Calculations on GaBAsSb (P3m1) with PBEsol yield a wavenumber of the lowest-lying optical phonon at the Brillouin zone centre (negative if imaginary) of 28.41 cm-1.
With PBEsol, we obtain for KCu₂Se₂ (I4/mmm, no. 139) a wavenumber of the lowest-lying optical phonon at the Brillouin zone centre (negative if imaginary) of 88.76 cm-1.
With PBE+D3, we obtain for Mg₃As₂ (P3̄m1, no. 164) (fixed Mg₃Sb₂ cell) a wavenumber of the lowest-lying optical phonon at the Brillouin zone centre (negative if imaginary) of -65.04 cm-1.
Calculations on Pb2ZrTiO6 (P4/mmm) with r2SCAN+rVV10 yield a wavenumber of the lowest-lying optical phonon at the Brillouin zone centre (negative if imaginary) of -187.2 cm-1.
With MACE-MPA-0 (machine-learned potential), we obtain for TiAl₂BaO₆ (P2₁/m, no. 11) a wavenumber of the lowest-lying optical phonon at the Brillouin zone centre (negative if imaginary) of -208.3 cm-1.
Calculations on GaAlB₂P₄ (P4̄2m, no. 111) with WC yield a wavenumber of the lowest-lying optical phonon at the Brillouin zone centre (negative if imaginary) of 145.8 cm-1.
With PBEsol, we obtain for TlCsI₂ (P3̄m1, no. 164) a wavenumber of the lowest-lying optical phonon at the Brillouin zone centre (negative if imaginary) of 32.73 cm-1.
Calculations on NiCoTi₂Si₂ (Amm2, no. 38) with MACE-MPA-0 (machine-learned potential) yield a wavenumber of the lowest-lying optical phonon at the Brillouin zone centre (negative if imaginary) of 107.8 cm-1.
With PBE, we obtain for In₂GeSiO₇ (Cm, no. 8) a wavenumber of the lowest-lying optical phonon at the Brillouin zone centre (negative if imaginary) of 95.93 cm-1, a relative permittivity εr (electronic contribution, averaged over directions) of 3.700 and a n∞ (orientational average) of 1.923.
Calculations on VSiC2 (P3m1) with PET-OMat-S (machine-learned potential) yield a wavenumber of the lowest-lying optical phonon at the Brillouin zone centre (negative if imaginary) of 77.14 cm-1.
Calculations on W2S3Se (P-3m1) with PBE+D3(BJ) yield a wavenumber of the lowest-lying optical phonon at the Brillouin zone centre (negative if imaginary) of 19.20 cm-1.
Calculations on ordered Zr₀.₅Ti₀.₅H (Pmm2, no. 25) with PET-OMat-S (machine-learned potential) yield a wavenumber of the lowest-lying optical phonon at the Brillouin zone centre (negative if imaginary) of 62.44 cm-1.